{"formula": "wurtzite AlN", "sg": "P63mc", "case": "defect pair of a substitutional S impurity at the N site and a substitutional Li impurity at the Al site (S_N–Li_Al), charge +2, spin 3/2, about C3v symmetry", "xc": "DD-PBE0 on HSE06 geometries", "remark": "the ground state is unsure", "total spin-up minus spin-down population of the Al atoms [electrons]": 0.05, "total spin-up minus spin-down population of the Li atoms [electrons]": 0.10, "total spin-up minus spin-down population of the N atoms [electrons]": 2.69, "total spin-up minus spin-down population of the S atoms [electrons]": 0.17}
{"formula": "sapphire (Al2O3)", "case": "defect pair of a substitutional Hf impurity at the Al site and a substitutional Hf impurity at the Al site (Hf_Al–Hf_Al), charge +1, spin 1/2, about D3 symmetry", "xc": "PBEsol on HSE06 geometries", "total spin-up minus spin-down population of the Al atoms [electrons]": 0.03, "total spin-up minus spin-down population of the Hf atoms [electrons]": 0.65, "total spin-up minus spin-down population of the O atoms [electrons]": 0.33}